Computed values

Crystal	System	Functional	Remark	Lower bound on the base-10 logarithm of the uptake rate on Ru(0001) relative to SiO2 at 150 °C	Upper bound on log10 of the uptake-rate ratio, Ru(0001) to SiO2, at 150 °C
pair of bare Ru(0001) and, as its reference, amorphous SiO2 with 4.1 OH/nm²	initial uptake of (benzene)(1,3-cyclohexadiene)ruthenium after the inhibitor acetic acid (100 Pa; a layer with a one-molecule gap in each cell wherever it stays), precursor gas at 10 Pa	transition-state theory on optB88-vdW//r2SCAN+rVV10 (no better than guessing on published processes)	r2SCAN+rVV10 missed its lab check on sticking probabilities; first steps on ideal surfaces, not a film's selectivity; one patch of a glass that a learned potential made; the limits are for a further step that takes 1 s or no time; the slab has a lower form; this approach missed its lab check on selectivity; uptake on Ru(0001) is rough; uptake on SiO2 is rough	-15.0	-7.6